Calculated properties

Q: What does r2SCAN+rVV10 give for Bi2 Cs3 Pu1 Te6 (C2/m, No. 12)?
A: The formation energy per atom is -1.0 eV/atom.

Q: What does r2SCAN give for Cu1 Y1 Zn11 (C2/m, No. 12)?
A: The formation energy per atom is -0.2 eV/atom.

Task: estimate the r2SCAN result for K1 Nb1 O5 Sr2 (Immm, No. 71).
Answer: formation energy per atom -2.9 eV/atom

Q: What does r2SCAN give for ScZr6Fe2 (C2/m)?
A: The formation energy per atom is 0.0 eV/atom.

Task: estimate the r2SCAN result for N3 Pu1 W1 (R3c, No. 161).
Answer: formation energy per atom -1.1 eV/atom

Task: estimate the r2SCAN result for Ag2 Nb3 (I4/mmm, No. 139).
Answer: formation energy per atom 0.1 eV/atom

Task: estimate the r2SCAN+U result for Ca1 Mn1 O4 Sr1 (I4mm, No. 107).
Answer: formation energy per atom -2.7 eV/atom

Task: estimate the r2SCAN result for Au2 Ca3 Pt7 (R3̄m, No. 166).
Answer: formation energy per atom -0.8 eV/atom

Q: What does r2SCAN give for Cs2 H6 Hg1 Pt1 (P3̄m1, No. 164)?
A: The formation energy per atom is -0.4 eV/atom.

Q: What does r2SCAN give for Ca8 Ir2 Pt1 (Cm, No. 8)?
A: The formation energy per atom is -0.4 eV/atom.

Task: estimate the r2SCAN+rVV10 result for S2 Se5 Y5 (C2/m, No. 12).
Answer: formation energy per atom -2.3 eV/atom

Task: estimate the r2SCAN result for HfNbIr2 (P4/mmm).
Answer: formation energy per atom -0.7 eV/atom

Q: What does r2SCAN+rVV10 give for K3 La2 Se6 Y1 (C2/m, No. 12)?
A: The formation energy per atom is -2.1 eV/atom.

Task: estimate the r2SCAN result for Ca1 O2 Zn1 (P3₁21, No. 152).
Answer: formation energy per atom -2.3 eV/atom

Task: estimate the r2SCAN+rVV10 result for Ac1 Ce1 S6 U1 (P3̄1c, No. 163).
Answer: formation energy per atom -1.9 eV/atom

Task: estimate the r2SCAN result for VMoCo6 (P4/mmm).
Answer: formation energy per atom 0.1 eV/atom

Task: estimate the r2SCAN+rVV10 result for AgBr5 (P21/m).
Answer: formation energy per atom 0.0 eV/atom

Q: What does r2SCAN give for Ir5 W4 Zn1 (P4/mmm, No. 123)?
A: The formation energy per atom is -0.3 eV/atom.

Q: What does r2SCAN give for Au2 Ni4 Si7 (C2/m, No. 12)?
A: The formation energy per atom is -0.3 eV/atom.

Q: What does r2SCAN+U give for Ac3 Mn1 O9 Zn2 (P3̄m1, No. 164)?
A: The formation energy per atom is -2.8 eV/atom.

Task: estimate the r2SCAN+rVV10 result for La3ScO (Pm-3m).
Answer: formation energy per atom -1.3 eV/atom

Task: estimate the r2SCAN result for F7 Fr2 Tc1 (C2/c, No. 15).
Answer: formation energy per atom -2.7 eV/atom

Task: estimate the r2SCAN result for NiAuSn4 (P4/mmm).
Answer: formation energy per atom -0.1 eV/atom

Task: estimate the r2SCAN result for Fe1 Ir1 Mn1 V1 (F4̄3m, No. 216).
Answer: formation energy per atom -0.3 eV/atom